DFT results

According to DFT-PBEsol, Cu1 Ni2 W1 (space group #123) has a V/N of 11.9 Å^3/atom.

According to HSE12s, Cu1 Pt1 (space group #221) has a calculated band gap E_g of 0.00 eV.

According to DFT-PBEsol, Be1 Hg1 S3 Zn1 (1 0 0) (space group #44) (5.6 Å thick layer) has an ionization energy of 5.57 eV.

According to DFT-HSE06, Al5 Cu4 Rh1 (1 0 1) (space group #83) (10.9 Å thick layer) (remark: doubtful: it includes the strain energy of another functional's geometry) has a surface energy γ of 1.54 J m-2.